Pt(111) with adsorbed CH2CNH
functional: rev-vdW-DF2
shortest interfacial C–Pt bond, adsorbate C to surface Pt: 2.03 Å
shortest interfacial N–Pt bond, adsorbate N to surface Pt: 2.04 Å
longest C-H bond length in the adsorbate: 1.10 Å
carbon–carbon bond length in the adsorbate: 1.45 Å
d_C–N of the adsorbed species: 1.33 Å
d_N–H of the adsorbed species: 1.03 Å